Computed values

Q: What does PBEsol give for NbPd2 (space group C2/m)?
A: The cell volume per atom is 15.3 Å³ per atom.

Q: What does AM05 give for the Mg-Rh compound MgRh₅ (space group #189)?
A: The cell volume per atom is 13.8 Å³ per atom.

Q: What does r2SCAN give for the lanthanum bismuth sulfide La₃Bi₂S (space group #71) (remark: without LO-TO splitting)?
A: The highest-frequency Γ mode without LO–TO splitting is 197 cm-1.

Q: What does HSE06+D3(BJ) give for SnPt₂S₄Se₂ (space group #156) ([11̄00] axis strained uniaxially by +3%)?
A: The calculated E_g (direct) is 1.377 eV, the E_strained − E_unstrained is 8.613 meV atom⁻¹ and the tension-positive uniaxial stress is 4.822 GPa.